Calculated properties

When the YNiSb(110) (F-43m)/Cs<sub>2</sub>P<sub>3</sub>(111) (Fmmm) interface, lattice match 2 is calculated with r²SCAN+rVV10 with HSE06 band edges, the VBM of YNiSb relative to Cs<sub>2</sub>P<sub>3</sub> is 0.801 eV and the CBM of YNiSb relative to Cs<sub>2</sub>P<sub>3</sub> is -0.187 eV.